Simulation summary

We ran r2SCAN+U on Fe₃Li₂O₅ [C2/m, #12] and found that its crystal density is 4.63 g/cm³ and its formation energy with respect to competing phases is 26 meV per atom. We ran DFT (r2SCAN) on CoMnN₃V [Cm, #8] and found that its max. atomic moment is 3.52 μ_B and its magnetisation μ_0M is 0.00 T. When HP₂Rb₃Zn [Cm, #8] is calculated with DFT (r2SCAN), the atomic volume is 33.1 Å³ per atom. When BLiO₄Ti [I4̄, #82] is calculated with DFT (r2SCAN), the atomic volume is 10.7 Å³ per atom. We ran DFT (r2SCAN) on ClF₃Pd₂ [Pmn2₁, #31] and found that its atomic volume is 15.5 Å³ per atom. When RuSbU [P6̄2m, #189] is calculated with r2SCAN+rVV10, the magnetic moment is 0.74 μB per atom. When Cl₄K₂Mn [I4̄2m, #121] is calculated with r2SCAN+U, the formation energy per atom is -1.91 eV/atom. When B₄ReU [Cmmm, #65] (NSP calculation) is calculated with DFT (r2SCAN), the B_0 is 285 GPa. We ran DFT (r2SCAN) on Bi₃PtRhSb [C2/m, #12] and found that its atomic volume is 25.3 Å³ per atom. We ran r2SCANh on Ba₂Hf₂O₇Sr [I4/mmm, #139] and found that its magnetic moment is 0.00 μB per atom. When As₄CeMg₅ [C2/m, #12] is calculated with DFT (PBE), the magnetic moment is 0.15 μB per atom. When As2Te3 [P-3m1] is calculated with r2SCAN+D4, the magnetic moment is 0.00 μB per atom. We ran DFT (PBE) on Ti3Nb4Sn [Im-3m] and found that its crystal density is 7.28 g/cm³, its cohesion energy is 5.85 eV/atom and its N(E_F) is 1.56 per eV per atom. When CaF₆Th [P6̄m2, #187] is calculated with DFT (r2SCAN), the calculated bandgap energy is 5.74 eV. We ran DFT (r2SCAN) on S₅Th₂V [C2/c, #15] and found that its magnetic moment is 0.00 μB per atom. When V2CO [R-3m] is calculated with DFT (r2SCAN), the atomic volume is 9.3 Å³ per atom. When Bi₂Cs₂LiY [P4̄m2, #115] is calculated with hybrid DFT (HSE06), the calculated E_g^dir is 1.86 eV. We ran r2SCAN+rVV10 on Ag₂Cl₁₃Ga₃ [Cm, #8] and found that its min(E_non-FM) − E_FM is -2 meV per magnetic atom. When AlCoLi₂O₄ [C2/m, #12] is calculated with r2SCAN+U, the atomic volume is 8.0 Å³ per atom. We ran r2SCAN+rVV10 on CuMnF4 [P-1] and found that its formation energy per atom is -2.38 eV/atom. We ran hybrid DFT (HSE06) on N₇Na₇Re₂ [P1̄, #2] and found that its calculated E_g^dir is 2.72 eV. We ran DFT (r2SCAN) on In₅Np₂Sn [Pbam, #55] and found that its max. atomic moment is 3.84 μ_B, its magnetisation μ_0M is 0.00 T, its absolute value of the spin polarization at E_F is 0.0 % and its min(E_non-FM) − E_FM is -165 meV per magnetic atom. We ran hybrid DFT (HSE06) on F₂OTc [Cc, #9] and found that its calculated E_g^dir is 2.50 eV. We ran DFT (r2SCAN) on OsTc₃Y₂ [R3̄m, #166] and found that its formation energy per atom is -0.20 eV/atom.